First-principles data

TiGeO$_{4}$ (I4$_{1}$md), temperature: 300, grain: 20 by Boltzmann equation in r2SCAN → mean κ$_{lat}$ at T = 300 K obtained by solving the phonon Boltzmann equation with r2SCAN force constants 7.47 W/mK, lattice contribution to the thermal conductivity along the least conducting axis at 300 K, calculated by solving the BTE with the r²SCAN functional 6.86 W/mK, ratio of maximum to minimum directional lattice thermal conductivity at 300 K from the Boltzmann transport equation with the r2SCAN functional 1.13, average phonon broadening relative to mode frequency at 300 K from the BTE with the r2SCAN functional 3.98 %, fraction of the phonon thermal conductivity carried by interband tunneling at 300 K (r2SCAN BTE) 13.38 %, r2SCAN orientationally averaged lattice thermal conductivity κ$_{lat}$ for 20 nm grains at 300 K 4.55 W/mK
Cu2CdSiS4 (I-42m), temperature: 300 by Boltzmann equation in r2SCAN+rVV10 → mean κ$_{lat}$ at T = 300 K obtained by solving the phonon Boltzmann equation with r2SCAN force constants 4.56 W/mK, lattice contribution to the thermal conductivity along the least conducting axis at 300 K, calculated by solving the BTE with the r²SCAN functional 3.81 W/mK, ratio of maximum to minimum directional lattice thermal conductivity at 300 K from the Boltzmann transport equation with the r2SCAN functional 1.29, mean phonon Γ/ω (r2SCAN+vdW, 300 K) 3.1 %